First-principles data

formula  symmetry  case  method  static relative permittivity supplied to AMSET  effective phonon energy for polar optical scattering [meV]
stannite CuInS₄Zn₂  -  -  phonons at Γ and the response to a field (r2SCAN+rVV10)  9.4  38
AlCd₂CuS₄  I4̄  temperature: 600, bands: hse06, carriers: holes, doping: 19  phonons at Γ and the response to a field (r2SCAN)  8.9  35
3C-gallium(III) phosphide  -  -  phonons at Γ and the response to a field (r2SCAN+rVV10)  11.3  50
chalcopyrite-type zinc silicon phosphide  -  -  phonons at Γ and the response to a field (r2SCAN)  11.2  50